First-principles data

cubic Sc2O3 (Ia-3)
functional: NEVPT2
Cr³⁺ ⁴T2 band energy: 2.003 eV
position of the Cr³⁺ ⁴T_1(⁴F) absorption band: 3.01 eV

RbScO2 (P63/mmc, hexagonal)
functional: NEVPT2
Cr³⁺ ⁴T2 band energy: 1.827 eV
position of the Cr³⁺ ⁴T_1(⁴F) absorption band: 2.80 eV